At the r²SCAN level, (111) cleavage through a layer of substitutional W on Al sites in Al (space group No. 225) (1 W per 4 primitive in-plane unit cells (planar density 3.63 × 10¹⁴ cm⁻²), electrically neutral cell, fracture plane between layers initially 2.30 Å apart) shows a rigid separation energy (at a rigid opening of 0.25 Å) of 0.190 J/m², a rigid separation energy (at a rigid opening of 0.45 Å) of 0.499 J/m², a rigid separation energy (at a rigid opening of 0.51 Å) of 0.600 J/m², a rigid separation energy (at a rigid opening of 0.65 Å) of 0.833 J/m², a rigid separation energy (at a rigid opening of 0.9 Å) of 1.203 J/m² and a rigid separation energy (at a rigid opening of 1.4 Å) of 1.712 J/m².